Simulation summary

1L-Ga2S3 (α-In2Se3 type), +2% in-plane biaxial strain, coherent polarization reversal, lattice parameters held fixed by PBEsol (remark: not checked against measurements) => switching barrier 94.22 meV per 5-atom cell
two-dimensional α-type In2Se3 monolayer, -4% in-plane biaxial strain, coherent polarization reversal, lattice parameters held fixed by PBEsol (remark: not checked against measurements) => switching barrier 12.26 meV per 5-atom cell